Calculated properties

Task: estimate the r²SCAN molecular dynamics result for one impact of a neutral 35 eV Ar atom on a-SiO2 with F (reconstructed) (incident along the normal, aimed at a point 0.1 Å from the highest atom, which is F, on a line that passes 0.10 Å from F 0.8 Å above the top and 1.02 Å from Si 0.4 Å below the top, slab at 0 K, depths below the host's highest atom, negative above it) (remark: the total energy wasn't well conserved; one trajectory, not a mean; a learned potential made the glass).
Answer: net potential-energy increase ΔEp after 1 fs 0.00 eV, net potential-energy increase ΔEp after 6 fs 0.15 eV, net potential-energy increase ΔEp after 11 fs 2.17 eV, net potential-energy increase ΔEp after 16.6 fs 12.44 eV, net potential-energy increase ΔEp after 18 fs 14.14 eV and net potential-energy increase ΔEp after 30.6 fs 9.59 eV

Task: estimate the PBEsol on r²SCAN geometries result for Hf on Ti's site in TiSi in Pnma (remark: not checked against measurements).
Answer: dissolution energy of Hf with elemental bulk Hf and Ti as reference states 0.10 eV

Q: What does RPBE on rescaled rev-vdW-DF2 geometries give for C49-TiSi2(021), Si-terminated, with one Si at 5.4 Å depth replaced by Ru (axes a < c < b) (remark: the same calculation in rev-vdW-DF2 missed its lab check on pure metals; the real surface would probably be partly covered by its own adatoms)?
A: The Ru_Si defect formation energy with chemical potentials from solid Ru and solid Si is 1.10 eV.

Q: What does r2SCAN meta-GGA give for an O atom (bonded to 1 Ga and 2 Zn; 2.50 Å from the defect) at an O vacancy (charge 0; the missing O was bonded to 2 Ga and 1 Zn; nearest metals Zn at 1.5 Å, Ga at 1.9 Å, Ga at 2.4 Å, Ga at 2.9 Å and Zn at 3.2 Å) in a-GaZnO (Ga:Zn = 1:2) (remark: such values missed their lab check; a learned potential made the glass; includes a lasting rearrangement of the glass)?
A: The ¹⁷O quadrupolar coupling constant C_Q is 4.51 MHz and the quadrupolar asymmetry parameter ηQ is 0.08.